Simulation summary

| Formula | Theory | Remark | Result |
|---|---|---|---|
| R3m BaTiO3(11-20) on I41/amd CaCrO4(101) | r2SCAN+rVV10 with HSE06 band edges | - | ΔEv (BaTiO3 relative to CaCrO4) 1.93 eV; ΔEc (BaTiO3 relative to CaCrO4) 2.03 eV |
| I4/mmm Sr2TiO4(001) on P4/nmm LaOF(001), fit 3 | r2SCAN+rVV10 with HSE06 band edges | - | ΔEv (Sr2TiO4 relative to LaOF) 1.25 eV; ΔEc (Sr2TiO4 relative to LaOF) -1.61 eV |
| Fm-3m AgCl(100) on Pm-3m SrMnO3(100) | r2SCAN+rVV10 with HSE06 band edges | - | ΔEv (AgCl relative to SrMnO3) 0.830 eV; ΔEc (AgCl relative to SrMnO3) 1.24 eV |
| cubic GeTe(100)/KHoS2(10-14) stack | r2SCAN+rVV10 with HSE06 band edges | 4f levels left out | ΔEv (GeTe relative to KHoS2) 2.24 eV; ΔEc (GeTe relative to KHoS2) -0.663 eV |
| P-3m1 BaMg2P2(0001) on Fm-3m Mg2Ge(111) | r2SCAN+rVV10 with HSE06 band edges | - | ΔEv (BaMg2P2 relative to Mg2Ge) -1.32 eV; ΔEc (BaMg2P2 relative to Mg2Ge) 0.0147 eV |
| GaAs(110)/KYS2(10-14) stack | r2SCAN+rVV10 with HSE06 band edges | - | ΔEv (GaAs relative to KYS2) 1.60 eV; ΔEc (GaAs relative to KYS2) -0.350 eV |
| NiBr2(0001)/Ge(111) stack | r2SCAN+rVV10 with HSE06 band edges | - | ΔEv (NiBr2 relative to Ge) -2.13 eV; ΔEc (NiBr2 relative to Ge) 0.480 eV |
| ZnTe(110)/CuAlSe2(101) stack | r2SCAN+rVV10 with HSE06 band edges | - | ΔEv (ZnTe relative to CuAlSe2) 0.330 eV; ΔEc (ZnTe relative to CuAlSe2) 0.0538 eV |